First-principles data

According to HSE06 on r²SCAN geometries, an O atom (bonded to 2 In and 1 Ga; 3.35 Å from the defect) at interstitial H (charge +1; as a hydroxyl; nearest metals Ga at 2.3 Å, Ga at 2.6 Å, In at 2.7 Å, Ga at 2.9 Å and Ga at 3.1 Å) in low-density amorphous InGaZnO₄ (4.75 g/cm³) (remark: such values missed their lab check; a learned potential made the glass; includes a lasting rearrangement of the glass) has a ¹⁷O quadrupolar coupling constant C_Q of 6.41 MHz.

At the transition-state theory on rev-vdW-DF2//r²SCAN+rVV10 level, the etch step (*GeH)(*Si)2SiF + HF(g) → (*GeH)(*Si)SiF2 + *SiH (HF breaking the Si-Si back bond) on Si0.5Ge0.5(100)-(2×1), with one H on each dimer atom (at the Si that starts bonded to F at 1.62, Si at 2.35, Si at 2.36 and Ge at 2.46 Å, whose 2.36 Å bond breaks, 1.22 nm² cell) (remark: r2SCAN+rVV10 missed its lab check on barriers; one random arrangement of the alloy) shows a log10 of the reaction rate per free site in s⁻¹ from the gas phase at 1 Torr and 25 °C of -14.2, a log10 of the reaction rate per free site in s⁻¹ from the gas phase at 1 Torr and 250 °C of -6.8, a log10 of the reaction rate per free site in s⁻¹ from the gas phase at 1 Torr and 600 °C of -2.7, a decadic logarithm of the barrier-crossing rate constant in s⁻¹ from the adsorbed state at 25 °C of -9.9, a decadic logarithm of the barrier-crossing rate constant in s⁻¹ from the adsorbed state at 250 °C of -0.3 and a decadic logarithm of the barrier-crossing rate constant in s⁻¹ from the adsorbed state at 600 °C of 4.8.

At the PBEsol ΔSCF on r²SCAN+rVV10 geometries level, an F atom (bonded to Si of the surface) of reacted NF3 (split into CH3F2N (with CH3 from the slab, with no bond to the surface) and F (on Si)) on α-cristobalite SiO2(101) with 2.4 OSiMe3 and 2.4 OH per nm² (coverage 0.61 per nm²) (remark: its lab check passed, but had no case like this; one of several forms of this termination; other products may be lower) shows a F 1s binding energy (referenced to the vacuum level of the adsorbate-free surface, calibrated to one measured line) of 690.93 eV.

At the a mean-field microkinetic model on optB88-vdW//rev-vdW-DF2 (worse than guessing on published processes) level, AB-type thermal ALD of IrSi (A = IrCp(C2H4)2, B = SiH₃CH₃) on Si-terminated IrSi(011) (cell axes b < a < c) (doses: 10 Pa for 2 s then 100 Pa for 10 s, with 5 s purges) (remark: this model missed its lab check; growth from the precursor alone may be false; the model has no sink for the precursor's carbon, so any that stays limits growth; no growth of IrSi, with solid C favoured; that may be false, as this functional puts deposition too far uphill) shows a net Ir loading per cycle at T = 100 °C of 0.00 atoms/nm², a net Si loading per cycle at T = 100 °C of 0.00 atoms/nm², a net Ir loading per cycle at T = 200 °C of 0.011 atoms/nm² and a net Si loading per cycle at T = 200 °C of 0.018 atoms/nm².

At the LAK on r²SCAN geometries level, a Ga atom (with a share of the trapped electrons; neighbours O at 1.87, 1.87 and 1.89 Å; nearest metal In at 2.49 Å; 1.61 Å from the defect) at an O vacancy (charge 0; the missing O was bonded to 1 In and 2 Ga; nearest metals Ga at 1.6 Å, Ga at 1.8 Å, In at 2.2 Å, Ga at 3.2 Å and Ga at 3.5 Å) in In-Ga-O in the amorphous phase (In:Ga at. ratio 1:2) (remark: such values missed their lab check; a learned potential made the glass; the sign means little, as η is near 1) shows a ⁷¹Ga C_Q of -17.3 MHz and an electric-field-gradient (EFG) asymmetry η of 0.98.

According to r²SCAN-D4//ωB97X-D3(BJ), the reactant complex of the gas-phase protolysis CuCl + (CH3)2NNH2 → Cu(CH3N(CH3)NH) + HCl (singlet) (remark: not checked against measurements) has a H − H(separated reactants) at 298 K of -189.9 kJ mol⁻¹.

At the a collision-limit estimate on r²SCAN-D4//PBE0-D3(BJ) with Lindemann falloff level, the gas-phase reaction SiH2Cl2 → SiH2Cl + Cl (remark: not checked against measurements) shows an upper bound on the rate constant as log10(k/s⁻¹), 300 °C, 100 Pa N₂ of -25.8.

At the r²SCAN+rVV10 level, a sodium atom occupying a germanium lattice site in alpha-germanium telluride shows a Bader charge of the Na atom in charge state -1 of 0.82 e.

According to HISS, a Si vacancy near the SiO₂/Si₀.₇₅Ge₀.₂₅(001) interface (Si₀.₇₅Ge₀.₂₅ strained to Si) (2.0-Å depth into Si₀.₇₅Ge₀.₂₅ relative to interface 2, bonded to 4 Si atoms) (remark: one site in one model; shallow levels aren't counted; the defect moves or rebonds away from this site; includes a wider rearrangement of the stack) has a stable charge state for E_F from E_V to E_C in Si₀.₇₅Ge₀.₂₅ of 0.00 e.

At the rev-vdW-DF2//r²SCAN+rVV10 level, an inhibitor layer of aniline (bound by aniline + Cl* → C6H6N* + HCl) on Si(100)-(2×1), with one Cl on each dimer atom (1.18 nm² cell) (remark: r2SCAN+rVV10 missed its lab check on layers' densities and losses; this layer may not form) shows a coverage-dependent reaction energy per added molecule (0 to 0.8 molecules per nm²) of 0.34 eV, a coverage-dependent reaction energy per added molecule (0.8 to 1.7 molecules per nm²) of 0.19 eV, a coverage-dependent reaction energy per added molecule (1.7 to 2.5 molecules per nm²) of 0.14 eV, a coverage-dependent reaction energy per added molecule (2.5 to 3.4 molecules per nm²) of -0.02 eV and a coverage-dependent reaction energy per added molecule (3.4 to 4.2 molecules per nm²) of 1.16 eV.

According to rev-vdW-DF2, the band of the rock of NH2 bonded to Si (one mode per cell) at the reacting site before the step N-H* + SiH3(NiPr2) → N-SiH3* + HNiPr2 on β-Si₃N₄(0001) (NH₂: 6.0 nm⁻², NH: 6.0 nm⁻²) (simulation cell of 1.5 nm²) (remark: such values missed their lab check in r2SCAN+rVV10; less sure, as it couples to atoms that were held) has a harm. freq. of 841 cm-1.

At the rev-vdW-DF2 + harmonic transition-state theory level, outward diffusion of H at the Al/Rh-terminated RhAl(110) surface (the most weakly bound atom of an adsorbed layer of 10.6 H atoms/nm² (8 per cell), with the others left on the surface, from its most stable site up to 2.15 Å deep to that on the surface, no tunneling) (remark: not checked against measurements; rough, as the saddle is mainly a motion of other atoms) shows a lg(k/s⁻¹) at 200 °C of 13.0, a lg(k/s⁻¹) at 300 °C of 13.1 and a lg(k/s⁻¹) at 400 °C of 13.1.

At the r²SCAN+rVV10//rev-vdW-DF2 level, the reaction SiF* → F* + Si* on Rh(211) (remark: the same calculation in rev-vdW-DF2 missed its lab check; the slab's lower magnetic state isn't used) shows an E_a from the adsorbed reactant of 1.93 eV.

According to harmonic transition-state theory on optB88-vdW//rev-vdW-DF2, Al(CH₃CH(CH₂)CH₃)I2* → AlI₂* + CH₃CH(CH₂)CH₃* on the Al-terminated γ-TiAl(110) surface (remark: the same calculation in rev-vdW-DF2 missed its lab check on barriers; only an estimate, as no saddle converged) has a log₁₀ of the forward rate constant k_f (s⁻¹) at 200 °C of 9.5, a log₁₀ of the forward rate constant k_f (s⁻¹) at 300 °C of 10.0, a log₁₀ of the forward rate constant k_f (s⁻¹) at 400 °C of 10.3, a log10 of the reverse rate coefficient in s⁻¹ per surface site at 300 °C, for unit coverages of the reacting species of 10.7 and a log10 of the reaction probability per incident gas molecule at 300 °C of 0.0.

At the optB88-vdW on rev-vdW-DF2 geometries level, an ordered monolayer of the silanetriol C11H26O3Si (O-H* + R-Si(OH)3 → O-Si(OH)2R* + H2O, R = undecyl) on hydroxyl-terminated α-Al₂O₃(0001) (bridging OH, 15.3 nm⁻²) (remark: this kind of calculation missed its lab check; the silanes aren't cross-linked) shows a grafting density that minimizes the energy per molecule (candidates 3.41 and 5.11) of 3.41 molecules/nm².

At the a collision-limit estimate on CCSD(T)//PBE0-D3(BJ) level, the gas-phase reaction MoF5(OEt) → MoF5 + OEt (remark: not checked against measurements) shows a log10 of an upper bound on the high-pressure rate constant in s⁻¹ at 200 °C of -10.2, a log10 of an upper bound on the high-pressure rate constant in s⁻¹ at 300 °C of -4.9 and a log10 of an upper bound on the high-pressure rate constant in s⁻¹ at 400 °C of -1.2.